When rhombohedral NbTa2N3 in #155 (+0.8% isotropic strain within the (10-10) plane) is calculated with DFT-LDA, the lattice constant c is 8.624 Å, the density ρ is 12.95 g cm⁻³, the ⟨dNN⟩ is 2.209 Å, the shortest Nb–neighbor distance in the first coordination shell is 2.218 Å, the maximum distance from Nb to its first-shell neighbors is 2.227 Å and the εzz (z normal to the (10-10) plane) is -0.463 %.
When tetragonal GeSi3 in #115 (+1% isotropic strain within the (100) plane) is calculated with DFT (PBEsol), the lattice constant c is 5.534 Å, the density ρ is 3.113 g cm⁻³, the ⟨dNN⟩ is 2.375 Å, the shortest Si–neighbor distance in the first coordination shell is 2.364 Å, the maximum distance from Si to its first-shell neighbors is 2.408 Å and the εzz (z normal to the (100) plane) is -0.485 %.
We ran DFT (PBEsol) on tetragonal VNb4N5 in #139 (+1% isotropic strain within the (100) plane) and found that its lattice constant c is 22.00 Å, its density ρ is 7.960 g cm⁻³, its ⟨dNN⟩ is 2.131 Å, its shortest Nb–neighbor distance in the first coordination shell is 2.167 Å, its maximum distance from Nb to its first-shell neighbors is 2.307 Å and its εzz (z normal to the (100) plane) is -0.958 %.
When rhombohedral Hg2Cd3Te5 in #160 (-1% isotropic strain within the (100) plane) is calculated with DFT (PBE), the lattice constant c is 56.74 Å, the density ρ is 6.326 g cm⁻³, the ⟨dNN⟩ is 2.858 Å, the shortest Cd–neighbor distance in the first coordination shell is 2.852 Å, the maximum distance from Cd to its first-shell neighbors is 2.868 Å and the εzz (z normal to the (100) plane) is 0.898 %.